Computed values

We ran PBEsol on HSE06 geometries on a Zr–Ta defect pair (ZrHf–TaHf) in Hf1 O2 in Pca2_1 (charge 0, spin 1/2, about C1 symmetry, nucleus: Ta with 7 O at 2.02 to 2.26 Å, part of the defect and with the most spin) (remark: transition-metal guests' couplings missed their lab check; much of the isotropic part may be the PAW potential's error; the PAW potential made test molecules' isotropic parts too large; the electron may be partly the host's own; the orbital term is left out, and may be large; the isotropic part lacks core polarization) and found that its Fermi contact term of the ¹⁸¹Ta hyperfine coupling is -270 MHz.